First-principles data

Within r2SCAN meta-GGA, LaMnSbO in P4/nmm (remark: not the ground state; doubtful: it includes the strain energy of another functional's geometry) is found to have an E_form of -2.0 eV atom⁻¹.
MgZnSe2 in P3m1 was studied in r2SCAN meta-GGA, where its E_form equals -1.1 eV atom⁻¹.
Within GGA-PBE, LuScPCl in R3m (remark: doubtful: it includes the strain energy of another functional's geometry) is found to have an E_form of -1.5 eV atom⁻¹.
Fe3CoPt4 in C2/m was studied in GGA-PBE, where its E_form equals -0.2 eV atom⁻¹.
Within MACE-MPA-0 (machine-learned potential), Li₂Fe₂CS in P4mm is found to have an E_form of -0.3 eV atom⁻¹.
Within r2SCAN meta-GGA, WC₃O₈ in C2 (remark: doubtful: it includes the strain energy of another functional's geometry) is found to have an E_form of -1.0 eV atom⁻¹.
Within rSCAN, hexagonal iron monotelluride (remark: doubtful: it includes the strain energy of another functional's geometry) is found to have an E_form of 0.1 eV atom⁻¹.
Cd₂Zn₂S₃Te in P3m1 was studied in PBE+D3, where its E_form equals -0.7 eV atom⁻¹.
Hf2Zr3O10 in C2/m was studied in GGA-PBE, where its E_form equals -3.4 eV atom⁻¹.
Zr₂InC MAX phase was studied in PET-MAD-S 1.6 (machine-learned potential), where its E_form equals -0.9 eV atom⁻¹.
Within PET-OMat-S (machine-learned potential), Sn2CdHgTe4 in Cm is found to have an E_form of -0.2 eV atom⁻¹.
Within r2SCAN+D3(BJ), InGaSe2 in R3m (remark: doubtful: it includes the strain energy of another functional's geometry) is found to have an E_form of -0.6 eV atom⁻¹.